Calculated properties

monoclinic ZrO2 (space group P21/c), Cl on O's site next to Nb on Zr's site, charge 0, spin 1, on the O site with 3 Zr at a mean 2.09 Å, about C1 symmetry, nucleus: Zr with 6 O at 2.04 to 2.26 Å and 1 Cl at 2.62 Å, 3.6 Å from the atom with the most spin | HSE06 (remark: hardly checked against measurements for such a metal; the isotropic part is numerically unsure by about 3 MHz; the isotropic part lacks core polarization) | a_iso(⁹¹Zr): -4.10 MHz